{"formula": "Mo3CrN4(10-10) surface", "sg": "P-3m1", "case": "t_film = 7.4 Å", "xc": "PET-OMat-S (machine-learned potential)", "E_surf [J m-2]": 1.71}
{"formula": "Ti4C2TeSe3", "sg": "Amm2", "xc": "LDA", "calculated band gap [eV]": 0.00}
{"formula": "MoRu2Co", "sg": "P4/mmm", "case": "Ti_Mo center, 25% Ti doping", "xc": "PW91", "electronic DOS in a window of about ±0.4 eV centered on the Fermi energy [states/eV per atom]": 0.989}
{"formula": "Al2CO(010) surface", "sg": "Ima2", "case": "t_film = 7.8 Å", "xc": "PBEsol+D3(BJ)", "conduction band minimum below the vacuum level [eV]": 3.74}
{"formula": "Ag3Cl2Br(100) surface", "sg": "Immm", "case": "t_film = 6.0 Å", "xc": "PBE", "ionisation energy [eV]": 5.50}
{"formula": "CoNiSi4(101) surface", "sg": "P4/mmm", "case": "t_film = 12.3 Å", "xc": "PBE", "remark": "doubtful: it includes the strain energy of another functional's geometry", "E_surf [J m-2]": 1.31}
{"formula": "Ba3GaN3", "case": "(0001) film, about 8 Å thick (on the ordered crystal's own axes)", "xc": "PW91", "ionisation energy [eV]": 2.93}
{"formula": "VSe2", "case": "Br_Se center in a sheet, 7.14% Br doping", "xc": "PBEsol", "remark": "doubtful", "electron work function [eV]": 5.18}
{"formula": "Y2CH2(11-20) surface", "sg": "P-3m1", "case": "t_film = 5.4 Å", "xc": "PBE", "remark": "doubtful: it includes the strain energy of another functional's geometry", "E_surf [J m-2]": 1.60}
{"formula": "TaZrCN", "sg": "P4/mmm", "case": "Se_N center, 1-in-8 replacement", "xc": "PBEsol", "a-axis length [Å]": 3.218, "cell parameter along the c axis [Å]": 4.581, "average bond length at the dopant site (6 nearest neighbors) [Å]": 2.492, "change in average atomic volume [%]": 4.176}
{"formula": "FeTaSe4", "sg": "Cm", "xc": "r2SCAN+rVV10", "average volume per atom [A^3/atom]": 20.6}
{"formula": "IrCoCu2Al4", "sg": "P4mm", "case": "Ge_Al center (next to 4 Cu and 4 Ir), 25% Ge doping", "xc": "PBEsol", "electronic DOS in a window of about ±0.4 eV centered on the Fermi energy [states/eV per atom]": 0.411, "total spin moment per cell [μB]": 0.001, "max. atomic spin moment ms [μB]": 0.002}